When the reaction GaCH3(g) + H* → GaH(CH3)* (insertion in a surface bond) at a surface Si atom on 2×1-reconstructed silicon (001) surface passivated with hydrogen (slab area 2.36 nm² per cell) is calculated with transition-state theory on rev-vdW-DF2//r²SCAN+rVV10 (remark: not checked against measurements), the log10 of the number of barrier crossings per second per free site from the gas at 1 Torr and 400 °C is 0.2, the log10 of the number of barrier crossings per second per free site from the gas at 1 Torr and 600 °C is 0.8, the log10 of the number of barrier crossings per second per free site from the gas at 1 Torr and 800 °C is 1.1, the log10 of the number of barrier crossings per second per free site from the gas at 1 Torr and 1000 °C is 1.4, the decadic logarithm of the unimolecular rate constant (s⁻¹) for reaction of the adsorbed complex at 400 °C is 5.9 and the decadic logarithm of the unimolecular rate constant (s⁻¹) for reaction of the adsorbed complex at 600 °C is 7.2.
We ran transition-state theory on rev-vdW-DF2//r²SCAN+rVV10 on the reaction Hf-O-H* + AlMe3 → Hf-O-AlMe2* + CH4 (next cycle's ligand exchange; following O-H* + HfCl4 → O-HfCl3* + HCl and then O-HfCl3* + H2O → O-HfCl2(OH)* + HCl and then O-HfCl2(OH)* + H2O → O-HfCl(OH)2* + HCl and then O-HfCl(OH)2* + H2O → O-Hf(OH)3* + HCl; the grafted Hf is bonded to one O and one OH of the surface) on α-cristobalite SiO2(101) with 4.9 single silanols per nm² (1.63 nm² cell) (remark: r2SCAN+rVV10 missed its lab check on barriers) and found that its log10 of the number of barrier crossings per second per free site from the gas at 1 Torr, 400 °C is 4.6, its log k (base 10, s⁻¹) referenced to the adsorbed state, T = 100 °C is 5.9, its log k (base 10, s⁻¹) referenced to the adsorbed state, T = 200 °C is 7.3, its log k (base 10, s⁻¹) referenced to the adsorbed state, T = 300 °C is 8.3 and its log k (base 10, s⁻¹) referenced to the adsorbed state, T = 400 °C is 9.0.